Calculations on the third transition state in the aqueous cleavage of the Ge-Ge bond of Ge(OH)3-GeH3 (a cluster model of germanium) by water (helped by NH3) (3 further explicit waters, etchant at 1 mol/L, associative path; at this point: H transfer) with B3LYP-D4/C-PCM yield a distance between the central Ge and the leaving Ge of 4.131 angstrom and a magnitude of the unstable-mode frequency of 1304 1/cm. With B3LYP-D4/C-PCM, we obtain for the transition state in the aqueous oxidation of the Ge-Ge bond of GeH(GeH3)(OH)-GeH3 (a cluster model of germanium) by H2O2 with NH3 (3 further explicit waters, etchant at 1 mol/L, its parts already together, one-step oxidation; at this point: 2 Ge-O bonds form, Ge-Ge breaks, O-O breaks and H transfer) a distance between the central Ge and the leaving Ge of 2.637 angstrom, a magnitude of the unstable-mode frequency of 450 1/cm, a length of the forming Ge–O bond of 1.929 angstrom and an angle of the bond being formed to the leaving-group bond of 67 degrees. Calculations on the third transition state in the aqueous cleavage of the Ge-Ge bond of Ge(OH)2-Ge on an edge of a ten-atom cage cut from germanium and capped with H, as on a (100) face (a cluster model of germanium) by F⁻ (3 further explicit waters, etchant at 1 mol/L, associative path; at this point: H transfer) with B3LYP-D4/C-PCM yield a distance between the central Ge and the leaving Ge of 4.130 angstrom and a magnitude of the unstable-mode frequency of 1384 1/cm. With B3LYP-D4/C-PCM, we obtain for the third transition state in the aqueous cleavage of the Ge-Ge bond of Ge(OGeH3)3-GeH3 (a cluster model of germanium under its native oxide) by HF2⁻ (3 further explicit waters, etchant at 1 mol/L, associative path; at this point: H transfer) a distance between the central Ge and the leaving Ge of 4.538 angstrom and a magnitude of the unstable-mode frequency of 420 1/cm.